Simulation summary

Calculations on AgSbSO$_{2}$F$_{6}$ (space group No. 14) with DFT-r2SCAN yield an E(VB) − E(VB−1) of 0.00 eV. Calculations on Fe$_{2}$Rh$_{9}$Cu (space group No. 123) with DFT-r2SCAN yield an occupation n_3d per Fe atom of 6.4, an occupied Fe 3d band centre relative to E$_{F}$ of -3.66 eV, an occupation n_4d per Rh atom of 8.3, an occupied Rh 4d band centre relative to E$_{F}$ of -2.81 eV, an occupation n_3d per Cu atom of 9.7 and an occupied Cu 3d band centre relative to E$_{F}$ of -2.71 eV.